DFT results

SrSnO3 [P21/c] by r²SCAN with spin–orbit coupling → valence-band spin-splitting energy 0.00 meV, linear-in-k valence-band spin-splitting parameter 0.00 eV Å, spin splitting ΔCB 0.00 meV, k-linear conduction-band spin-splitting coefficient 0.00 eV Å
CeScO2Se [P4mm] by r2SCAN → number of electrons in occupied 2p states per O atom 4.9, band center ε_2p − E_VBM of occupied O states -5.06 eV, number of electrons in occupied 4p states per Se atom 4.8, band center ε_4p − E_VBM of occupied Se states -3.25 eV
Cu2Cr3SnS8 [R-3m] by r2SCAN → shear modulus G 39.5 GPa, Young's modulus of elasticity 104 GPa, Poisson's ratio ν 0.31, density ρ 4.34 g/cm³, bulk modulus 91.0 GPa, AU 0.03
BaEuCu2Te2F2 [P4mm] by r2SCAN → average Bader charge of Ba 1.54 e, average Bader charge of Eu 1.58 e, average Bader charge of Cu 0.22 e, average Bader charge of Te -0.92 e, average Bader charge of F -0.86 e
Ba4PtTi2O10 [Cmce] by r2SCAN → band gap pressure coefficient 11.4 meV/GPa, calculated band gap volume deformation potential -1.16 eV, calculated volume deformation potential of the minimum direct band gap -0.87 eV, bulk modulus 102 GPa
Sr2ICl3 [Amm2] by r²SCAN+rVV10 → average Bader volume of Sr 19.6 Å^3, average Bader volume of I 57.0 Å^3, average Bader volume of Cl 38.6 Å^3
CuAlCr4S8 [F-43m] by r2SCAN → energy offset ΔE to the next same-spin valence band 0.00 eV
RbAg2CrCl8 [P-1] by r²SCAN+U+rVV10 → distance to the convex hull 55 meV atom⁻¹, density ρ 3.42 g/cm³
Na5I4Br [I4/mmm] by r²SCAN+rVV10 shifted to the HSE06 gap → absorption threshold for vertical transitions at α = 1 μm⁻¹ 4.81 eV, calculated E_onset − Eg 0.04 eV, absorption threshold for vertical transitions at α = 10 μm⁻¹ 5.80 eV, absorption coefficient at 589 nm from direct transitions 0.00 per μm, maximum theoretical PV efficiency for a 0.5-micrometer-thick absorber (direct absorption only) 0.0 %
W5P4 [I4/m] by r2SCAN → mean atomic volume 15.7 Å³ per atom
TlMgVBr6 [C2] by r²SCAN+U+rVV10 → conduction-band effective mass along the [101] axis 1.6 m0, effective mass of electrons at an angle of 4° to [10−1] 4.6 m0, electron effective mass along [010] 7.6 m0
HfZr3Al8 [R3m] by r2SCAN → shear modulus G 105 GPa, Young's modulus of elasticity 246 GPa, Poisson's ratio ν 0.17, density ρ 5.29 g/cm³, bulk modulus 123 GPa, AU 0.01
CaYPt4 [F-43m] by r2SCAN → average Bader volume of Ca 12.5 Å^3, average Bader volume of Y 15.0 Å^3, average Bader volume of Pt 21.1 Å^3
Ca3Au2Ge4 [C2/m] by r2SCAN → shortest Ge–Ge distance 2.42 Å, nearest-neighbour bond length d(Au–Ge) 2.48 Å, nearest-neighbour bond length d(Ca–Au) 3.25 Å, nearest-neighbour bond length d(Ca–Ge) 3.26 Å
TiPd14Ag [P4/mmm] by r2SCAN → ħω_p (intraband, unscreened) 4.55 eV, minimum unscreened ħω_p over polarizations 3.98 eV, lowest volume plasmon energy Ep 7.95 eV, plasmonic FOM (−Re ε/Im ε) at 633 nm 0.61, αs (opaque sample) 28 %, visible transmittance T_vis at a film thickness of 10 nm 19 %
ScNi7 [Fm-3m] by r2SCAN → ħω_p (intraband, unscreened) 4.57 eV, lowest volume plasmon energy Ep 11.24 eV, plasmonic FOM (−Re ε/Im ε) at 633 nm 0.50, αs (opaque sample) 34 %, visible transmittance T_vis at a film thickness of 10 nm 28 %, mean ε2 over 800–2500 nm (interband only, no Drude term) 47